DFT results

crystal, case, functional, remark, "O extraction energy from the stoichiometric interface (μO from O₂ at 0 K, no correction applied) [eV per O removed]"
a shorted capacitor of polar (Pca21) Hf0.5Zr0.5O2 (001) between RuAl(110) electrodes, "8 cation planes thick, ordered alloy, CsCl-type RuAl strained to fit the film, abrupt single-domain model, polarization counted from cubic fluorite, with 1 O removed for each outermost cation at its top interface, polarized toward the top interface", r²SCAN+rVV10, not checked against measurements; includes any change in the interface's reconstruction, 4.30